According to optB88-vdW on rev-vdW-DF2 geometries, an ordered monolayer of the thiol C6H5F9S (R-SH → RS* + H*, R = 1H,1H,2H,2H-perfluorohexyl, H* on a surface anion) on adsorbate-free α-Al<sub>2</sub>O<sub>3</sub>(0001) (grafting density 2.04 molecules/nm², 2 per simulation cell) (remark: this kind of calculation missed its lab check; such changes were mostly too negative) has a coating-induced vacuum level shift without band bending of 0.18 eV.